DFT results

[HSE06] Cr2VMoO6 (R3): calculated E_gap = 2.3 eV
[r2SCAN] tetragonal La₈Pt₅Au (I-4): distance between the nearest lanthanum and platinum atoms = 2.90 Å, distance between the nearest lanthanum and gold atoms = 3.05 Å
[r2SCAN] Sn3B3O7F (Pna21): single-crystal elastic constant C11 = 46.1 GPa, single-crystal elastic constant C12 = 17.4 GPa, single-crystal elastic constant C13 = 17.8 GPa, single-crystal elastic constant C22 = 72.4 GPa, single-crystal elastic constant C23 = 5.9 GPa, single-crystal elastic constant C33 = 43.0 GPa
[r2SCAN] hexagonal BaAg₂Ga (P6₃/mmc): formation energy per atom = -0.3 eV atom⁻¹